DFT results

* Mn1 Pt1 Se4, 2D sheet: WC magnetic moment 0.50 μB per atom
* Cr1 Fe1 Te2 (P-3m1): PBE magnetic moment 1.02 μB per atom